We ran r²SCAN on NaAlO2 (I-42d) and found that its magnetic moment per atom is 0.0 μ_B/atom.
We ran r²SCAN on YbO (Fm-3m, No. 225) and found that its magnetic moment per atom is 0.0 μ_B/atom.
When Ca2LaAgCu2O6 (P4/mmm) is calculated with r²SCAN, the magnetic moment per atom is 0.0 μ_B/atom.
We ran GGA-PBEsol on ScPt<sub>3</sub>B (P4mm, No. 99) and found that its magnetic moment per atom is 0.0 μ_B/atom.
We ran r²SCAN+rVV10 on YPdSi<sub>2</sub> (Cmcm, No. 63) and found that its magnetic moment per atom is 0.0 μ_B/atom.
We ran r²SCAN on Pd<sub>2</sub>CuBe<sub>3</sub> (P4/mmm, No. 123) and found that its magnetic moment per atom is 0.0 μ_B/atom.
We ran r²SCAN on La5CuGeS4 (R3m) (remark: the magnetic order is undecided) and found that its magnetic moment per atom is 0.0 μ_B/atom.
When As<sub>2</sub>S<sub>3</sub> (Pna2<sub>1</sub>, No. 33) is calculated with r²SCAN+rVV10, the magnetic moment per atom is 0.0 μ_B/atom.
We ran r²SCAN+U on Cu13Mg6Co3RhSb3O26 (C2) and found that its magnetic moment per atom is 0.0 μ_B/atom.
When AgHg<sub>2</sub>InS<sub>4</sub> (I-42m, No. 121) is calculated with r²SCAN, the magnetic moment per atom is 0.0 μ_B/atom.
When MgAuZn (P4/nmm) is calculated with r²SCAN, the magnetic moment per atom is 0.0 μ_B/atom.
When MgZn<sub>2</sub>As<sub>2</sub> (P-3m1, No. 164) is calculated with HSEsol, the magnetic moment per atom is 0.0 μ_B/atom.